First-principles data

wurtzite-stannite Cu$_{2}$Se$_{4}$SiZn
functional: HSE06 hybrid DFT
computed direct gap E$_{g}$^dir: 1.68 eV
computed band gap in the presence of spin-orbit coupling: 1.64 eV
experimental value: smallest direct gap 2.35 eV (wurtz-stannite, 300 K), band gap 2.2 eV (wurtz-stannite, indirect, E parallel to c, extrapolated to 0 K)

AlSb$_{2}$Ti$_{4}$ (space group No. 140)
functional: r2SCAN meta-GGA
density ρ: 5.62 g/cm^3
energy relative to competing phases: 53 meV atom⁻¹
E$_{coh}$: 4.42 eV per atom
electronic DOS g(E$_{F}$): 0.59 per eV per atom

Cu$_{3}$O$_{12}$Ti$_{4}$Y (space group No. 204), neutral vacancy on the O sublattice, O-rich
functional: r2SCAN+U
E$_{form}$: 4.2 eV

Cr$_{7}$GaN$_{32}$TaZn$_{23}$ (space group No. 8)
functional: r2SCAN meta-GGA
shear modulus: 69 GPa
Young modulus: 182 GPa

BeO$_{4}$S (space group No. 155)
functional: r2SCAN+rVV10
energy cost of exfoliation per unit area (ΔE$_{exf}$): 8.9 meV/Å^2

bcc Cr, (321) surface
functional: r2SCAN meta-GGA
E$_{surf}$: 3.0 J m⁻²
experimental value: Cr (bcc, Im-3m): mean surface energy 2.2 J/m²

Na8Hf(SO4)6 (space group P-3)
functional: r2SCAN+rVV10
density ρ: 2.89 g/cm^3
E$_{coh}$: 4.63 eV per atom

GaGeMo (space group No. 62)
functional: r2SCAN meta-GGA
density ρ: 8.29 g/cm^3
energy relative to competing phases: 167 meV atom⁻¹
E$_{coh}$: 4.11 eV per atom
electronic DOS g(E$_{F}$): 0.70 per eV per atom

Au$_{4}$C$_{6}$Zr$_{9}$ (space group No. 166)
functional: r2SCAN meta-GGA
shear modulus: 90 GPa
Young modulus: 228 GPa

Au$_{2}$CsLuSb$_{2}$ (space group No. 194)
functional: DFT (PBEsol)
compression modulus: 44 GPa

BrF$_{2}$In (space group No. 20)
functional: r2SCAN meta-GGA
formation energy per atom: -2.2 eV per atom

ScTi5N3 (space group P2/m)
functional: r2SCAN meta-GGA
compression modulus: 197 GPa